crystal; symmetry; system; method; result
CuHgBe2GaTe5; C2221; -; r2SCAN+rVV10; net magnetization 0.0 μB per atom
Sc3CoO6; R-3; -; HSE; computed energy gap 4.5 eV
YRu3O9; Cmc21; -; HSE; computed smallest direct gap 0.78 eV
Mo2SiC; P63/mmc; -; r²SCAN; "shear modulus of elasticity 94 GPa; Young's modulus of elasticity 248 GPa"
ZnCo3B2(10-10) surface; P6/mmm; non-spin-polarized; r²SCAN; surface energy 2.1 J m⁻²
molybdenum tetraboride; R-3m; -; DFT-LDA; E_form -0.2 eV atom⁻¹
Cu7Se4; Pnma; -; r²SCAN; "density 6.65 g/cm3; energy relative to the most stable decomposition products 33 meV per atom; cohesive energy (E_coh) 3.54 eV atom⁻¹; density of states at the Fermi level 0.37 per eV per atom"
LiAlSiO4; P6422; -; HSE; computed energy gap 6.5 eV
TaAu3Te4; P-43m; -; r2SCAN+rVV10; computed smallest direct gap 1.50 eV
Zr8Hf6N19; C2/m; H in an interstitial position (H_i); r²SCAN; "binding energy of a single interstitial H atom 1.98 eV; excess volume of the cell with one added H atom over the pristine cell 2.1 Å3; change in total magnetic moment of the cell on adding one H atom 0.00 μ_B"
Nb8AsS; P4mm; -; r²SCAN; "shear modulus of elasticity 36 GPa; Young's modulus of elasticity 99 GPa"
Hf5Sc5C2N8; R-3m; -; r²SCAN; K0 237 GPa